| crystal | space group | system | functional | remark | result |
|---|---|---|---|---|---|
| brownmillerite dicalcium aluminate | - | rhodium at the aluminum position (RhAl) (4-fold site), 1 out of 8 | HSE06 | - | theoretical highest occupied to lowest unoccupied eigenvalue gap 2.042 eV; cell spin magnetic moment 2 μ_B; largest local magnetic moment (spin contribution) 1.160 μ_B |
| GaNi6Ta | P-6m2 | neutral oxygen interstitial defect (O_{i}), 24-site supercell | r²SCAN | - | maximum host-atom displacement 0.319 angstrom |
| GdVO4 | I41/a | Cl substituting for O, 1 in 16 | PBEsol | - | theoretical width of the largest electronic gap close to EF 2.182 eV; theoretical highest occupied to lowest unoccupied eigenvalue gap 0.354 eV |
| NiScNO | Pmmm | neutral hydrogen interstitial defect (H_{i}), 32-site supercell | HSE06 | - | cell spin magnetic moment 0.942 μ_B; largest local magnetic moment (spin contribution) 1.651 μ_B |
| α-ZrI2 | P21/m | sheet, 1 layer | PET-MAD-S 1.6+D3(BJ) (machine-learned potential) | - | cleavage energy Ecl 0.28 J m⁻² |
| AlGaIn2N4 | Amm2 | oxygen at the nitrogen position (ON) (next to 2 Ga and 2 In), 12.5% O doping | WC | - | theoretical highest occupied to lowest unoccupied eigenvalue gap 0.000 eV |
| Ni8PtCoMn2 | P2/m | aluminum at the nickel position (AlNi) (site 2 of 5), 6.25% Al doping | AM05 | - | N(E) within ~0.4 eV of EF 1.349 states/eV per atom; spin polarization near the Fermi level -16.36 %; cell spin magnetic moment 23.52 μ_B; largest local magnetic moment (spin contribution) 3.161 μ_B |
| ZnRu4Ti5(110) surface | P4/mmm | d_slab = 8.6 Å | HSE06 | - | N(E) within ~0.2 eV of EF 0.499 states/eV per atom |
| GaInAsSb | P4mm | silicon at the arsenic position (SiAs), 1 out of 8 | LDA | - | N(E) within ~0.4 eV of EF 0.403 states/eV per atom |
| fluorite-type Sn2Pt(110) surface | - | d_slab = 4.6 Å | PBEsol | doubtful | work function φ 4.46 eV |
| Zn3Mg5O8 | P3m1 | neutral magnesium vacancy defect (VMg) (site 2 of 5), 48-site supercell | r²SCAN | - | cell spin magnetic moment 1.999 μ_B; largest local magnetic moment (spin contribution) 0.222 μ_B |
| Cu2HgSiS4 | Pmn21 | - | evGW0@r2SCAN | - | theoretical width of the largest electronic gap close to EF 1.318 eV; theoretical highest occupied to lowest unoccupied eigenvalue gap 1.318 eV |
| Mg3HfZr2Ni3 | Amm2 | - | r²SCAN | - | calculated density 6.586 g/cm3; average nearest-neighbor distance ⟨dNN⟩ 2.629 angstrom; a-axis length 3.508 angstrom; unit-cell parameter b 12.27 angstrom; lattice parameter c 7.145 angstrom; average distance between Zr and its 11 nearest neighbours 2.950 angstrom |
| monoclinic sodium nickelate | - | - | r²SCAN | doubtful: the gap is so narrow that the bands may be crossed or inverted | theoretical band gap Eg 0.12 eV |
| cobalt distannide (CoSn2) | I4/mcm | manganese at the cobalt position (MnCo), 1 out of 8 | r²SCAN | doubtful | a-axis length 6.381 angstrom; lattice parameter c 5.452 angstrom; average of the 10 shortest interatomic distances from the doping site 2.775 angstrom; per-atom volume change ΔV/V0 2.696 % |
| Zr4In2N | I41/amd | - | r²SCAN | - | a-axis length 4.411 angstrom; lattice parameter c 28.14 angstrom |
| cesium peroxide (CsO) | Cmce | (110)-oriented surface, d_slab = 13.3 Å | HSE12s | - | EA 0.72 eV |
| LaCuIrGe2 | I-4m2 | - | r²SCAN | - | theoretical band gap Eg 0.00 eV |
| ZnCd2MgTe2S2 | Cmm2 | - | HSE06 | - | theoretical band gap Eg 1.66 eV |
| Mo4W4Nb3Ta3 | Cmmm | - | optPBE-vdW | doubtful: it includes the strain energy of another functional's geometry | mixing energy relative to Ta3W2Mo2 and Nb3W2Mo2 in the Fmmm structure -1.440 meV/atom |
| CuRh4Sr2Sb3 | P-4m2 | neutral krypton interstitial defect (Kr_{i}), 30-atom cell, μi = μi(pure element) | PBEsol | doubtful: it relaxed to a cell whose proportions differ from the given one's by over 8% | E_f 5.19 eV |
| TiTaW4 | Cmmm | (100) surface, 4.5 Å film | PBEsol | - | surface formation energy 3.19 J m⁻² |
| Ni4PtFe4Mn(110) surface | P4mm | d_slab = 7.2 Å | HSE06 | - | work function φ 4.42 eV |
| In2SrI4(100) surface | C2/m | d_slab = 12.2 Å | LDA | - | E_vac − E_VBM 5.93 eV |